r²SCAN+D3(BJ)-ATM run on monoclinic CaTiGeO5 (C2/c), vanadium dopant on a titanium site, 1 out of 4 finished: net spin moment of the cell = 1 μB, largest spin moment on one atom = 0.842 μB
DFT-PBEsol run on IrAl3 (P63/mmc), Ta substituting for Ir, 25% Ta finished: density of states within about 0.4 eV of the Fermi level = 0.296 states/eV per atom
GAM run on monoclinic MgCdTe2 (C2/m), neutral magnesium antisite on the cadmium site, relative to the pure elements, supercell of 48 atoms (remark: doubtful: it includes the strain energy of another functional's geometry) finished: formation energy = -0.5 eV
DFT-PBEsol run on orthorhombic YbNi2P2 (Fmmm) (remark: doubtful: it relaxed to a cell whose proportions differ from the given one's by over 8%) finished: density of states within about 0.4 eV of the Fermi level = 1.804 states/eV per atom, shear modulus (Hill average) = 84.71 GPa, Young's modulus (Hill average) = 214.1 GPa, elastic constant C11 = 267.3 GPa, elastic constant C12 = 57.40 GPa, elastic constant C13 = 112.8 GPa
DFT-r2SCAN run on orthorhombic Sc4AgAl3 (Pmmm), neutral scandium antisite on the aluminum site (site 1 of 2), 32-atom supercell finished: mean outward shift of the defect site's first shell of neighbours = 0.087 Å, largest shift of a host atom = 0.163 Å
DFT-PBEsol run on Cs2MnBr6, (111) film, about 12 Å thick (on the ordered crystal's own axes), with Tl for the outermost Cs finished: mean distance to the nearest neighbour = 2.658 Å, height between the outermost atoms = 8.883 Å, distance from a replaced site to the nearest atom of the rest of the film = 3.243 Å
DFT-r2SCAN run on CdSnAsSb (Cc), (010) surface, 4.5 Å film finished: electron affinity = 4.2 eV
r²SCAN+D3(BJ) run on triclinic AuN2Se (P-1) finished: volume = 23 Å³ per atom
HISS run on tetragonal NbMn4P2 (P42/mnm), (001) face, 3.6 Å thick layer finished: calculated band gap = 0.0 eV
HSEsol+SOC run on tetragonal Ta4RhSn (I422) finished: density of states within about 0.4 eV of the Fermi level = 0.627 states/eV per atom
DFT-HSE06 run on cubic KBaHgBi (F-43m) finished: lattice constant a = 8.443 Å, density = 6.468 g/cm³, mean distance to the nearest neighbour = 3.656 Å, mean distance from Bi to its 8 nearest neighbours = 3.656 Å
r²SCAN+rVV10 run on pilsenite (Bi4Te3) (R-3m), germanium dopant on a bismuth site (6-fold site), 1 out of 16 finished: substitution energy = 0.5 eV